First-principles data

AgHF2 (space group R-3m), substitutional Cd on the Ag site (CdAg), substituted fraction x = 1/8 | PBEsol | energy of substitution: -1.03 eV
GaAlPSb (space group R3m), substitutional O on the P site (OP), substituted fraction x = 1/7 | r2SCAN (remark: doubtful: it includes the strain energy of another functional's geometry) | energy of substitution: -0.86 eV
Zn2SeTe (space group P-4m2), substitutional Sb on the Te site (SbTe), substituted fraction x = 1/8 | PET-MAD-S 1.6 (machine-learned potential) | energy of substitution: 1.48 eV
rubidium lanthanum titanium oxide (RbLaTiO4) (space group I4mm), substitutional N on the O site (NO) (5-fold site), substituted fraction x = 1/20 | MACE-MPA-0+D3(BJ) (machine-learned potential) | energy of substitution: 4.77 eV
AsSb3STe2Se3 (space group Cm), substitutional Ge on the Sb site (GeSb) (next to 2 S, 2 Se and 1 Te), substituted fraction x = 1/9 | PBE (remark: doubtful: it includes the strain energy of another functional's geometry) | energy of substitution: 0.35 eV
Cs2SiSe4 (space group P-1), substitutional Al on the Si site (AlSi), substituted fraction x = 1/4 | AM05 (remark: doubtful: it includes the strain energy of another functional's geometry) | energy of substitution: 0.35 eV
MgB2TiO6 (space group R-3), substitutional Al on the Ti site (AlTi), substituted fraction x = 1/4 | PBE | energy of substitution: 2.52 eV
zirconium molybdenum sulfide (ZrMoS4) (space group P-6m2), substitutional vanadium on the Zr site, substituted fraction x = 1/4 | PBE+D3(BJ) | energy of substitution: 1.21 eV
MgInAlO4 (space group Imma), Zn substituting for Al, 1 in 4 | SCAN (remark: doubtful: it includes the strain energy of another functional's geometry) | energy of substitution: 5.99 eV
zinc carbide (Zn2C) (space group Pnnm), substitutional Co on the Zn site (CoZn), substituted fraction x = 1/16 | MACE-MPA-0 (machine-learned potential) | energy of substitution: -0.10 eV
scandium aluminum indium nitride (Sc4AlInN6) (space group C2), substitutional C on the N site (CN) (site 1 of 3), substituted fraction x = 1/24 | r2SCAN (remark: doubtful: it includes the strain energy of another functional's geometry) | energy of substitution: 4.06 eV
InGaSeTe (space group P3m1), substitutional Ge on the Ga site (GeGa) (next to 1 In and 3 Te), substituted fraction x = 1/8 | revPBE+D3 (remark: doubtful: it includes the strain energy of another functional's geometry) | energy of substitution: 1.12 eV